DFT results

* α-cristobalite SiO2(101) with 4.9 single silanols per nm², reaction O-SnMe(NMe2)2* + O3 → O-Sn(NMe2)2(OOOMe)* (oxidant's insertion; following O-H* + SnMe(NMe2)3 → O-SnMe(NMe2)2* + HNMe2; the grafted Sn is bonded to one O of the surface), 1.63 nm² cell: r2SCAN+rVV10 (remark: a structure isn't fully relaxed; its electronic state is in doubt) ZPE(TS) − ZPE(separated reactants) -0.01 eV